formula	case	functional	remark	result
Hf(OiPr)4 adsorbed on bare Mo(110)	coverage 0.65 per nm², intact	rev-vdW-DF2	-	shortest bond length between an Hf atom of the adsorbate and an Mo atom of the surface 2.84 Å
HfI4 adsorbed on bare β-Mo2N(001)	coverage 0.69 per nm², intact	r2SCAN+rVV10	the surface is metastable, as it has a lower form	shortest bond length between an Hf atom of the adsorbate and an Mo atom of the surface 2.89 Å; shortest bond length between an I atom of the adsorbate and an Mo atom of the surface 2.85 Å; largest Hf-I bond length change, adsorbed minus free molecule 0.271 Å